First-principles data

GaTi8N4 (I4/m, #87), Rh at infinite dilution; DFT (r2SCAN); heat of solution of Rh -1.38 eV; heat of solution of Rh at saturation -0.09 eV; change of volume by one atom of Rh -2.7 Å³
Ta4C2N (R-3m, #166), Rh at infinite dilution; DFT (r2SCAN); heat of solution of Rh 1.38 eV; heat of solution of Rh at saturation 2.03 eV; change of volume by one atom of Rh -2.5 Å³
FeCo4Ga (C2/m, #12), Rh at infinite dilution; DFT (r2SCAN); heat of solution of Rh -0.19 eV; heat of solution of Rh at saturation 0.75 eV; change of volume by one atom of Rh 4.1 Å³
Ru5Si3 (Pbam, #55), Rh at infinite dilution; DFT (r2SCAN); heat of solution of Rh -0.63 eV; heat of solution of Rh at saturation -0.08 eV; change of volume by one atom of Rh 0.3 Å³